Computed values

| compound | method | remark | hole mass (harmonic mean over directions) [m_e] |
|---|---|---|---|
| cubic perovskite strontium tin oxide | DFT-r2SCAN | doubtful | 1.042 |